Computed values

formula  system  method  remark  result
non-crystalline InGaZnO4 formed by cooling at 3 kelvin per picosecond  O atom (of those within 4 Å) whose 1s level changes most at an O vacancy (charge +2)  r²SCAN with a full core hole  such values missed their lab check; a learned potential made the glass; some sites aren't minima in HSE06; some sites include a lasting rearrangement of the glass  mean O K-edge absorption onset over 16 sites (cross-section threshold 0.25 Mb, 1 eV broadening, calibrated to the measured ZnO peak) 531.85 eV; lowest site-resolved O K-edge NEXAFS onset (16 sites, threshold of 0.25 Mb, spectra broadened by 1 eV and calibrated to the experimental peak of ZnO) 530.76 eV; 16-site maximum of the O K-shell photoabsorption threshold Eth (0.25 Mb crossing, 1 eV smearing, calibrated to the experimental ZnO peak position) 532.54 eV; SD (1σ) of the O K-edge XANES onset energy over 16 sites 0.56 eV; mean O K-edge centroid energy for 16 sites (528–548 eV window, 1 eV broadening, calibrated against the experimental ZnO peak) 538.45 eV; centre of gravity of the oxygen K-edge X-ray absorption from 528 to 548 eV, with 1 eV broadening and the energy scale set by the measured ZnO peak, smallest of 16 site values 537.81 eV
amorphous Ga2O3  O atom (neighbours Ga at 1.85 Å (which has 5 O), Ga at 1.94 Å (5 O), Ga at 2.00 Å (5 O)), defect-free, quenched sample 3, 1 eV broadening, energy scale calibrated to ZnO's measured peak  LAK with a full core hole on r²SCAN geometries  such values missed their lab check; a learned potential made the glass  O K-edge XANES onset energy at σ = 0.25 Mb 532.81 eV; center of mass of the O K-edge XAS spectrum between 528 and 548 eV 538.74 eV; O K-edge XAS peak position (1st of 2 peaks) 534.6 eV; E_peak (O K-edge XAS, 2nd of 2 peaks) 538.1 eV
amorphous indium gallium zinc oxide with an atomic ratio of In:Ga:Zn = 1:1:2  O atom (neighbours Ga at 1.82 Å (which has 4 O), Zn at 1.89 Å (4 O), Zn at 2.03 Å (4 O)), defect-free, melt-quenched sample 3, broadened by 1 eV, energy scale aligned to the experimental peak of ZnO  r²SCAN with half a core hole  such values missed their lab check; a learned potential made the glass  O K-edge XANES onset energy at σ = 0.25 Mb 532.33 eV; center of mass of the O K-edge XAS spectrum between 528 and 548 eV 538.72 eV; oxygen K-shell absorption peak energy Ep (only peak) 536.7 eV
amorphous In-Zn oxide (In:Zn = 1:1)  O atom (of a hydroxyl; neighbours Zn at 2.13 Å (which has 4 O), In at 2.19 Å (6 O), In at 2.20 Å (6 O); H at 1.010 Å; 1.01 Å from the defect) at interstitial H (charge +1; as a hydroxyl; nearest metals Zn at 2.4 Å, Zn at 2.6 Å, In at 2.6 Å, In at 2.8 Å and In at 3.0 Å), 1 eV broadening, energy scale calibrated to ZnO's measured peak  r²SCAN with half a core hole  such values missed their lab check; a learned potential made the glass  O K-edge XANES onset energy at σ = 0.25 Mb 533.01 eV; center of mass of the O K-edge XAS spectrum between 528 and 548 eV 540.05 eV; O K-edge XAS peak position (1st of 3 peaks) 534.7 eV; E_peak (O K-edge XAS, 2nd of 3 peaks) 537.6 eV; O K-edge absorption peak energy (3rd of 3 peaks) 541.6 eV
amorphous indium gallium zinc oxide with an atomic ratio of In:Ga:Zn = 4:1:1  O atom (neighbours In at 2.05 Å (which has 6 O), In at 2.11 Å (6 O), In at 2.15 Å (6 O)), defect-free, melt-quenched sample 4, broadened by 1 eV, energy scale aligned to the experimental peak of ZnO  r²SCAN with half a core hole  such values missed their lab check; a learned potential made the glass  O K-edge XANES onset energy at σ = 0.25 Mb 530.83 eV; center of mass of the O K-edge XAS spectrum between 528 and 548 eV 538.40 eV; O K-edge XAS peak position (1st of 4 peaks) 533.6 eV; E_peak (O K-edge XAS, 2nd of 4 peaks) 537.4 eV; O K-edge absorption peak energy (3rd of 4 peaks) 539.6 eV; energy position of peak 4 of 4 in the O K-edge X-ray absorption near-edge structure 542.4 eV
amorphous indium gallium zinc oxide with an atomic ratio of In:Ga:Zn = 1:3:2  O atom (neighbours Ga at 1.86 Å (which has 4 O), Ga at 1.87 Å (4 O), Zn at 2.16 Å (4 O), Zn at 2.33 Å (4 O)), quenched structure 2 without defects, reorganized into a lower-energy form, spectrum broadened by 1 eV, energy scale aligned using the measured ZnO peak  r²SCAN with a full core hole  such values missed their lab check; a learned potential made the glass  O K-edge XANES onset energy at σ = 0.25 Mb 532.73 eV; center of mass of the O K-edge XAS spectrum between 528 and 548 eV 538.52 eV; O K-edge XAS peak position (1st of 3 peaks) 534.6 eV; E_peak (O K-edge XAS, 2nd of 3 peaks) 537.2 eV; O K-edge absorption peak energy (3rd of 3 peaks) 545.7 eV
amorphous In-Ga-Zn oxide (In:Ga:Zn = 1:1:4)  O atom (neighbours Ga at 1.85 Å (which has 4 O), Zn at 1.90 Å (4 O), Zn at 1.97 Å (4 O)), defect-free, quenched sample 2, 1 eV broadening, energy scale calibrated to ZnO's measured peak  r²SCAN with a full core hole  such values missed their lab check; a learned potential made the glass  O K-edge XANES onset energy at σ = 0.25 Mb 532.26 eV; center of mass of the O K-edge XAS spectrum between 528 and 548 eV 538.50 eV; O K-edge XAS peak position (1st of 2 peaks) 534.3 eV; E_peak (O K-edge XAS, 2nd of 2 peaks) 543.4 eV
amorphous indium gallium zinc oxide with an atomic ratio of In:Ga:Zn = 2:1:1  O atom (neighbours Ga at 1.90 Å (which has 6 O), Zn at 2.02 Å (4 O), In at 2.12 Å (5 O), In at 2.29 Å (6 O)), defect-free, melt-quenched sample 3, broadened by 1 eV, energy scale aligned to the experimental peak of ZnO  r²SCAN with a full core hole  such values missed their lab check; a learned potential made the glass  O K-edge XANES onset energy at σ = 0.25 Mb 531.81 eV; center of mass of the O K-edge XAS spectrum between 528 and 548 eV 538.75 eV; O K-edge XAS peak position (1st of 2 peaks) 535.0 eV; E_peak (O K-edge XAS, 2nd of 2 peaks) 539.2 eV
amorphous In-Ga-Zn oxide (In:Ga:Zn = 4:2:3)  O atom (neighbours Ga at 1.82 Å (which has 4 O), Zn at 1.99 Å (5 O), In at 2.08 Å (6 O); 3.38 Å from the defect) at an O vacancy (charge 0; the missing O was bonded to 1 In and 2 Ga; nearest metals Ga at 1.5 Å, In at 1.7 Å, Ga at 2.9 Å, In at 3.0 Å and Zn at 3.2 Å), 1 eV broadening, energy scale calibrated to ZnO's measured peak  r²SCAN with half a core hole  such values missed their lab check; a learned potential made the glass  O K-edge XANES onset energy at σ = 0.25 Mb 531.92 eV; center of mass of the O K-edge XAS spectrum between 528 and 548 eV 539.01 eV; O K-edge XAS peak position (1st of 3 peaks) 533.9 eV; E_peak (O K-edge XAS, 2nd of 3 peaks) 536.2 eV; O K-edge absorption peak energy (3rd of 3 peaks) 540.9 eV
amorphous InZnO_x (In/Zn = 1/3)  O atom (neighbours In at 2.08 Å (which has 5 O), Zn at 2.12 Å (5 O), Zn at 2.15 Å (4 O), In at 2.21 Å (5 O); 2.87 Å from the defect) at an O vacancy (charge +2; the missing O was bonded to 2 In and 2 Zn; nearest metals In at 1.6 Å, Zn at 2.8 Å, In at 2.8 Å, Zn at 3.2 Å and Zn at 3.2 Å), 1 eV broadening, energies calibrated against the measured ZnO peak  r²SCAN with a full core hole  such values missed their lab check; a learned potential made the glass; includes a lasting rearrangement of the glass  O K-edge XANES onset energy at σ = 0.25 Mb 531.20 eV; center of mass of the O K-edge XAS spectrum between 528 and 548 eV 538.10 eV; O K-edge XAS peak position (1st of 3 peaks) 532.6 eV; E_peak (O K-edge XAS, 2nd of 3 peaks) 534.8 eV; O K-edge absorption peak energy (3rd of 3 peaks) 538.2 eV
amorphous indium gallium zinc oxide with an atomic ratio of In:Ga:Zn = 3:1:2  O atom (of a hydroxyl; neighbours Zn at 2.02 Å (which has 4 O), In at 2.13 Å (5 O), In at 2.38 Å (5 O); H at 0.970 Å; 0.97 Å from the defect) at interstitial H (charge +1; as a hydroxyl; nearest metals Zn at 2.5 Å, In at 2.5 Å, Zn at 2.7 Å, In at 2.8 Å and Ga at 3.5 Å), 1 eV broadening, energies calibrated against the measured ZnO peak  r²SCAN with a full core hole  such values missed their lab check; a learned potential made the glass; includes a lasting rearrangement of the glass  O K-edge XANES onset energy at σ = 0.25 Mb 533.78 eV; center of mass of the O K-edge XAS spectrum between 528 and 548 eV 539.51 eV; O K-edge XAS peak position (1st of 4 peaks) 535.6 eV; E_peak (O K-edge XAS, 2nd of 4 peaks) 539.8 eV; O K-edge absorption peak energy (3rd of 4 peaks) 543.5 eV; energy position of peak 4 of 4 in the O K-edge X-ray absorption near-edge structure 547.2 eV
amorphous indium gallium zinc oxide with an atomic ratio of In:Ga:Zn = 3:1:1  O atom (neighbours In at 2.13 Å (which has 5 O), Ga at 2.16 Å (5 O), In at 2.22 Å (5 O), In at 2.27 Å (5 O)), defect-free, melt-quenched sample 2, broadened by 1 eV, energy scale aligned to the experimental peak of ZnO  r²SCAN with a full core hole  such values missed their lab check; a learned potential made the glass  O K-edge XANES onset energy at σ = 0.25 Mb 531.38 eV; center of mass of the O K-edge XAS spectrum between 528 and 548 eV 538.14 eV; O K-edge XAS peak position (1st of 4 peaks) 533.4 eV; E_peak (O K-edge XAS, 2nd of 4 peaks) 536.7 eV; O K-edge absorption peak energy (3rd of 4 peaks) 539.1 eV; energy position of peak 4 of 4 in the O K-edge X-ray absorption near-edge structure 545.5 eV
amorphous indium gallium zinc oxide with an atomic ratio of In:Ga:Zn = 2:2:1  O atom (neighbours In at 2.11 Å (which has 6 O), In at 2.16 Å (6 O), In at 2.27 Å (6 O), In at 2.39 Å (6 O)), defect-free, melt-quenched sample 3, broadened by 1 eV, energy scale aligned to the experimental peak of ZnO  LAK with a full core hole on r²SCAN geometries  such values missed their lab check; a learned potential made the glass  O K-edge XANES onset energy at σ = 0.25 Mb 531.32 eV; center of mass of the O K-edge XAS spectrum between 528 and 548 eV 538.32 eV; O K-edge XAS peak position (1st of 3 peaks) 532.7 eV; E_peak (O K-edge XAS, 2nd of 3 peaks) 538.3 eV; O K-edge absorption peak energy (3rd of 3 peaks) 543.9 eV
amorphous indium gallium zinc oxide with an atomic ratio of In:Ga:Zn = 5:1:3  O atom (neighbours Zn at 2.01 Å (which has 4 O), In at 2.13 Å (5 O), In at 2.15 Å (5 O), Zn at 2.16 Å (4 O); 2.31 Å from the defect) at an O vacancy (charge +2; the missing O was bonded to 2 In, 1 Ga and 1 Zn; nearest metals In at 2.3 Å, In at 2.3 Å, Zn at 2.5 Å, Ga at 2.9 Å and In at 3.3 Å), 1 eV broadening, energies calibrated against the measured ZnO peak  LAK with a full core hole on r²SCAN geometries  such values missed their lab check; a learned potential made the glass; the structure isn't a minimum in HSE06; includes a lasting rearrangement of the glass  O K-edge XANES onset energy at σ = 0.25 Mb 530.90 eV; center of mass of the O K-edge XAS spectrum between 528 and 548 eV 538.72 eV; O K-edge XAS peak position (1st of 2 peaks) 532.8 eV; E_peak (O K-edge XAS, 2nd of 2 peaks) 541.3 eV
amorphous In-Ga-Zn oxide (In:Ga:Zn = 2:1:2)  mean spectrum of 32 random O atoms, defect-free, 1 eV broadening, energy scale calibrated to ZnO's measured peak  r²SCAN with a full core hole  such values missed their lab check; a learned potential made the glass  O K-edge XANES onset energy at σ = 0.25 Mb 531.81 eV; center of mass of the O K-edge XAS spectrum between 528 and 548 eV 538.48 eV; oxygen K-shell absorption peak energy Ep (only peak) 534.4 eV
amorphous InGaO_x (In/Ga = 3/1)  random O atom, defect-free  r²SCAN with a full core hole  such values missed their lab check; a learned potential made the glass  mean O K-edge absorption onset over 32 sites (cross-section threshold 0.25 Mb, 1 eV broadening, calibrated to the measured ZnO peak) 531.88 eV; lowest site-resolved O K-edge NEXAFS onset (32 sites, threshold of 0.25 Mb, spectra broadened by 1 eV and calibrated to the experimental peak of ZnO) 531.11 eV; 32-site maximum of the O K-shell photoabsorption threshold Eth (0.25 Mb crossing, 1 eV smearing, calibrated to the experimental ZnO peak position) 532.64 eV; SD (1σ) of the O K-edge XANES onset energy over 32 sites 0.39 eV; O K-edge absorption onset averaged over the 8 sites bonded to 2 In and 1 Ga (0.25 Mb threshold, 1 eV broadening, calibrated to the measured ZnO peak) 531.78 eV; average K-edge X-ray absorption threshold of the 6 oxygen sites bound to 3 In, taken where the cross section reaches 0.25 Mb with 1 eV broadening and calibration against the measured peak of ZnO 531.44 eV